| Compound | System | Functional | Remark | Stable charge with the Fermi level at the VBM of amorphous InGaZnO4 [e] | Stable charge with the Fermi level at the CBM of amorphous InGaZnO4 [e] |
|---|---|---|---|---|---|
| missing O atom near the interface of amorphous Al₂O₃ with amorphous InGaZnO₄ | within non-crystalline InGaZnO₄, 2.5 Å from interface no. 2 | TASK | one site in one model; shallow levels aren't counted; a nearby site is lower; a lower state of another sort isn't counted; a lower structure may be missing | 2 | 0.00 |
| missing O atom near the interface of amorphous SiO₂ with amorphous InGaZnO₄ | at a depth of 5.6 Å in amorphous SiO₂ from interface 2, 2-fold coordinated by Si | TASK | one site in one model; shallow levels aren't counted | 2 | 0.00 |